Calculated properties

## Hg5MgSe4Te2 (P3m1), +2% biaxial (0001) strain at constant perpendicular cell length
PET-MAD-S 1.6 (machine-learned potential) results
elastic strain energy: 7.216 meV per atom
mean in-plane normal stress in the tension-positive convention: 1.782 GPa